First-principles data

B segregated at the Σ5 (310)[001] symmetric tilt grain boundary in bcc Mo, 1 solute atom per 0.78 nm²
functional: GGA-PBEsol
remark: the same calculation in r2SCAN missed its lab check
segregation energy at the most stable site, relative to an interstitial site in bulk Mo (negative = favorable segregation): -3.42 eV

B at the Mo/TaN coincidence phase boundary, (110) plane of Mo against the Ta-terminated (0001) plane of WC-type TaN, minimum-energy interstitial site, 1 solute atom/1.05 nm², supercell matching 15:14 surface cells, rotation θ = 0.4°, ε(TaN) = 1.4%, -0.7%
functional: r²SCAN
remark: not checked against measurements; an idealized interface, with no sites tried inside the TaN
segregation energy relative to an interstitial site in bulk Mo (negative = favorable segregation): -2.00 eV